Calculated properties

With B3LYP-D4/C-PCM, we obtain for the second intermediate in the aqueous cleavage of the Ge-O bond of Ge(OH)3-OSiH3 (a cluster model of SiGe's oxide) by HF (1 further explicit water, etchant at 1 mol/L, associative path; at this point: adduct) a d(Ge–O) for the bond to the leaving group of 2.027 Å, a length of the new Ge-F bond of 1.840 Å and an angle subtended at the central atom by the added group and the leaving group of 178 deg.